First-principles data

PET-OMat-S (machine-learned potential) gives Y4TaN5 in I4 a single-crystal elastic constant C44 of 112.4 GPa, a Voigt-Reuss-Hill Poisson ratio ν_VRH of 0.194, a polycrystalline longitudinal sound velocity of 6.449 km s⁻¹, a transverse acoustic velocity vT in polycrystalline form of 3.976 km s⁻¹ and an elastic-constant Debye temperature TD of 544.7 K.
r2SCAN gives Ag3In in #139 a heat of formation of -0.05 eV per atom.
PET-OMat-S (machine-learned potential) gives the (110) facet of SrAsH in #11 (12.6 Å thin film) a surface formation energy of 0.28 J m⁻².
r2SCAN gives a neutral P vacancy (site 3 of 4) in Au4InP10 in #160 (30-atom host supercell, chemical potentials taken from the elemental phases) a formation energy of 1.32 eV.
HISS gives Si incorporated on the Al sublattice in HfNb2Al2 in #127 (substituted fraction x = 1/12) a density of electronic states g(E) within roughly 0.4 eV on either side of the Fermi level of 0.406 states/eV per atom.
r2SCAN predicts that a neutral Ni vacancy (site 2 of 2) in RuNi3Si8 in #69 (cell size N_atoms = 24) has a density of electronic states g(E) within roughly 0.4 eV on either side of the Fermi level of 0.241 states/eV per atom.
r²SCAN+D3(BJ) predicts that a 2D form of In3Ga3Se4Te2 in #8 (number of layers: 2) (remark: doubtful) has an EA of 4.05 eV.
HSE06 gives Na2LiCa6N3Te3 in #12 an average bond length from Li to its 2 closest atoms of 2.113 Å and an average bond length from Na to its 2 closest atoms of 2.390 Å.
r2SCAN gives neutral antisite W on the Si sublattice (site 1 of 2) in W2TiSi2C5 in #160 (40-atom host supercell, chemical potentials taken from the elemental phases) a formation energy of 1.59 eV.
r2SCAN gives the (11-20) surface of Pb2O3 in R-3 (5.8 Å film) an ionisation energy of 5.97 eV.
r2SCAN predicts that Zn incorporated on the Co sublattice in full-Heusler MnCo2Sn (substituted fraction x = 1/16) (remark: doubtful) has a cell spin magnetic moment of 43.43 Bohr magnetons.
LDA gives a thin film exposing the (101) face of Ta4PtNi (approximately 8 Å thick, with Pd on the outermost Ni sites) a calculated band gap Eg of 0.00 eV.
PBEsol predicts that a neutral Al vacancy (site 2 of 3) in TiCo3Al2 in #65 (36-atom host supercell, chemical potentials taken from the elemental phases) has a formation energy of 2.99 eV.
r²SCAN+D3(BJ)-ATM gives neutral antisite Ge on the Ti sublattice (14-fold site) in Ti5Ge3 in #69 (Ti-rich environment, 32 atoms per supercell) a formation energy of 4.19 eV.
MACE-MPA-0 (machine-learned potential) predicts that Nb substituting for Ta in TaWSi in Pnma (1 in 8) has a substitutional energy of -0.13 eV.
HSE06 gives the (110) facet of ordered Sr1.5Ca0.5Zn in #123 (8.2 Å thin film) a workfunction of 2.74 eV.